Simulation summary

crystal; system; theory; remark; result
an adlayer of AlF on Rh(100); 1.16 nm² cell; rev-vdW-DF2; not checked against measurements; "mean adsorption energy per adsorbate (negative if bound) (0.9 per nm²) -3.61 eV; mean adsorption energy per adsorbate (negative if bound) (3.4 per nm²) -3.88 eV; mean adsorption energy per adsorbate (negative if bound) (6.9 per nm²) -3.88 eV; mean adsorption energy per adsorbate (negative if bound) (8.6 per nm²) -3.86 eV; mean adsorption energy per adsorbate (negative if bound) (10.3 per nm²) -3.83 eV; mean adsorption energy per adsorbate (negative if bound) (11.2 per nm²) -3.76 eV"
P63mc 4H-SiC with 2.78% Mg occupancy of the C sublattice (1.3×10²¹ cm⁻³); periodic array of neutral dopants, site beside 4 Si (quasi-cubic), at the undoped r2SCAN lattice, site symmetry 1, no spin-orbit coupling; LAK on r²SCAN geometries; "not checked against measurements; another form is close in energy, and other methods may prefer it; other states lie between the host-like edges"; calculated change in the band gap on doping (between the host-like band edges) 0.237 eV